DFT results

hexagonal TiAs (space group P6$_3$/mmc), (11-20) facet, slab thickness = 9.0 Å
functional: DFT (PBEsol)
average DOS within approximately ±0.4 eV of the Fermi level: 0.754 states/eV per atom

rhombohedral Si$_4$GeSn$_3$ (space group R3m), neutral antisite Sn on the Si sublattice (site 4 of 4), 32-atom simulation cell, with respect to the elemental phases
functional: DFT (PBE)
formation enthalpy: 0.1 eV

tetragonal CsRbFCl (space group P4mm), (110) facet, slab thickness = 9.5 Å
functional: DFT (r2SCAN)
calculated minimum vertical band gap: 5.220 eV

orthorhombic PdNiGe$_2$ (space group Pmn2$_1$), (010) facet, slab thickness = 5.6 Å
functional: DFT (PBEsol)
E$_{vac}$ − E$_F$: 4.6 eV

C40 TaGe$_2$, (0001) facet, slab thickness = 6.7 Å
functional: DFT (PBE)
average DOS within approximately ±0.2 eV of the Fermi level: 0.933 states/eV per atom

Ag₆AlBi (space group Pmm2, #25)
functional: DFT (PBE)
average DOS within approximately ±0.4 eV of the Fermi level: 0.279 states/eV per atom

Hf3ZrO8 (space group P21)
functional: DFT (PBEsol)
conduction-band effective mass: 1.32 m0

tetragonal TiCoCuAl (space group P4mm), (110) facet, slab thickness = 5.9 Å
functional: r2SCAN+rVV10
remark: doubtful: it includes the strain energy of another functional's geometry
E$_{surf}$: 2.0 J m-2

monoclinic BiSb$_3$Se$_2$Te$_4$ (space group Cm), (010) facet, slab thickness = 6.3 Å
functional: PET-OMAD-S (machine-learned potential)
E$_{surf}$: 0.4 J m-2

monoclinic BiSb$_3$Se$_2$S$_4$ (space group Cm)
functional: PBE+D3(BJ)
heat of formation: -0.4 eV/atom

monoclinic InAl$_2$B$_3$N$_6$ (space group Cm)
functional: MACE-MPA-0 (machine-learned potential)
heat of formation: -0.7 eV/atom

β-Sn$_3$N$_4$ (space group P6$_3$/m), (0001) facet, slab thickness = 5.2 Å
functional: DFT (r2SCAN)
remark: doubtful: it includes the strain energy of another functional's geometry
E$_{surf}$: 1.9 J m-2